Crystal, Space group, System, Functional, Remark, Result
CaGaTaO₅, "C2/c, No. 15", -, DFT-HSE06, -, static dielectric constant 28.1
LaGaTeO6, P-31c, -, DFT-r2SCAN, -, magnetic moment 0.00 μB per atom
Mg₅Cr₇O₁₆, "C222₁, No. 20", -, DFT-HSE06, -, calculated least direct gap 0.77 eV
BiCuCl₄, "P2₁/c, No. 14", -, DFT-r2SCAN, -, formation energy -0.95 eV per atom
caesium chromate, "Pnma, No. 62", -, r2SCAN+U, -, shear modulus 12 GPa; Young's modulus 31 GPa
ZrPo₃, "P2₁/m, No. 11", -, r2SCAN+D4, -, shear modulus 15 GPa; Young's modulus 38 GPa
Al2HfO5, Cmcm, "ion: Cu, by: interstitial, directions: 1", "HSE06 (on a learned potential's structures, which DFT didn't relax again where its forces were small, with any size correction from that potential's own relaxations, and in HSE06's lattice)", here with no correction for the supercell's size, "migration barrier for interstitial Cu along the easiest path, by HSE06 0.78 eV"
ScPt₅Si, "P4/mmm, No. 123", -, DFT-PBEsol, -, mean energy of a set of vacancies 1.82 eV
Sr₃MoO₆, "R3̄, No. 148", -, DFT-HSE06, -, calculated band gap 3.92 eV
Zr₂N₂Te, "Pnma, No. 62", -, r2SCAN+rVV10, -, magnetic moment 0.00 μB per atom
Ta₂NbS₆, "C2/m, No. 12", -, rev-vdW-DF2, -, density 6.04 g/cm³; energy above competing phases 21 meV/atom; states at Fermi level 0.40 per eV per atom
B₅CN₄, "Pmma, No. 51", (102)-oriented surface, DFT-r2SCAN, -, work function 4.79 eV